{"compound": "Y2MgRu5Si2", "space_group": "P4/mbm", "method": "DFT (r2SCAN)", "interband ε2 at 3 eV": 14, "interband ε2 at 5 eV": 9.8}
{"compound": "BaSrSnGe", "space_group": "Amm2", "method": "DFT (r2SCAN)", "interband ε2 at 0.5 eV": 9.0, "interband ε2 at 0.75 eV": 15, "interband ε2 at 1 eV": 6.6, "interband ε2 at 1.25 eV": 5.2, "interband ε2 at 1.5 eV": 4.4, "interband ε2 at 2 eV": 16}
{"compound": "Pt3Co", "space_group": "Cmmm, #65", "method": "DFT (r2SCAN)", "interband ε2 at 3 eV": 12, "interband ε2 at 5 eV": 5.8}
{"compound": "TaNi2Se2S", "space_group": "P21/m", "method": "r²SCAN+rVV10", "interband ε2 at 3 eV": 12, "interband ε2 at 5 eV": 4.8}